First-principles data

| formula | space group | functional | formation energy [eV atom⁻¹] |
|---|---|---|---|
| ZrBeSi (zirconium beryllium silicide) | P63/mmc | DFT-r2SCAN | -0.78 |
| SrHg3Ge (strontium mercury germanide) | P4/nmm | DFT-r2SCAN | -0.30 |
| ScIrC (scandium iridium carbide) | P213 | DFT-r2SCAN | -0.55 |
| BaHgSnS4 | Ama2 | r2SCAN+rVV10 | -1.04 |
| CaY5As4 (calcium yttrium arsenide) | P-3m1 | DFT-r2SCAN | -1.40 |
| GaAlGe2Te2 | R3m | DFT-HSE06 | -0.34 |
| Nb5B8Cl2 | P-3m1 | r2SCAN+rVV10 | -0.90 |
| BiBO3 | P21/c | DFT-HSE06 | -1.86 |